DFT results

| Compound | System | Functional | Remark | Core-level Ni 2p3/2 binding-energy shift (relative to the substrate's own line) [eV] | Initial-state part of the Ni 2p3/2 shift (relative to the substrate's own line) [eV] | Final-state (screening) part of the Ni 2p3/2 shift (relative to the substrate's own line) [eV] |
|---|---|---|---|---|---|---|
| pristine (010) facet of Pnma NiSi (smallest lattice constant b) | surface Ni atom (bonded to 4 Si, and to C and Al of the adsorbate; 0.3 Å above the adsorbate-free surface's top heavy atom) beside intact adsorbed AlMe3, 0.89 nm⁻² coverage | r2SCAN ΔSCF on r2SCAN+rVV10 geometries | its lab check passed, but had no case like this; the thin slab distorts; the surface is metastable, as it has a lower form; at best metastable, as a reacted form is lower | -0.54 | -0.51 | -0.03 |